First-principles data

[r2SCAN+rVV10] Bi2 F7 [P21/m]: electron effective mass along [010] = 3.0 m_e, electron effective mass m_e* at 31° to [10−1] = 7.8 m_e, electron effective mass m_e* at 14° to [101] = 9.6 m_e